Simulation summary

HSE06 hybrid DFT gives GdTbO2Se (P3m1, #156) (remark: 4f levels left out) a calculated VBM–CBM gap of 3.16 eV. r²SCAN+rVV10 gives Y5Sb4S (Immm, #71) a calculated VBM–CBM gap of 0.00 eV. GW (G0W0 from r²SCAN) gives Ag2CdSiTeSe3 (Cm, #8) a calculated VBM–CBM gap of 1.35 eV. HSE06 hybrid DFT gives AlNb4Te4 (Pbam, #55) a calculated VBM–CBM gap of 0.00 eV. HSE06 hybrid DFT predicts that Sr5MnN5 (C2/m, #12) has a calculated VBM–CBM gap of 0.54 eV. HSE06 hybrid DFT gives Na3TlPa2Se6 (C2/m) a calculated VBM–CBM gap of 1.56 eV. HSE06 hybrid DFT gives Mn3TiO8 (P63mc, #186) a calculated VBM–CBM gap of 3.34 eV. HSE06 hybrid DFT gives Na2MgGeBr6 (R3) a calculated VBM–CBM gap of 3.94 eV.